DFT results

r2SCAN+rVV10 gives the reaction Ge2H6(g) → GeH3* + GeH3* (dissociative adsorption) at the two atoms of one dimer (bare Si and bare Si) on otherwise hydrogen-terminated silicon (001)-(2×1) with one arsenic atom just below the adsorption site (2.36 nm² supercell) a ΔZPE‡ (transition state minus adsorbed state) of -0.06 eV, a change in the transition-state energy on including ZPE, versus separated reactants of -0.04 eV, a zero-point correction to E_ads before reaction of 0.02 eV and a ZPE(product) − ZPE(separated reactants) of 0.03 eV. ωB97M-V//ωB97X-D3(BJ) gives the gas-phase dissociative ionization e⁻ + GaMeEt → GaEt⁺ + CH3 + 2 e⁻ (remark: not checked against measurements) a 0 K thermochemical limit for the reaction of 8.81 eV.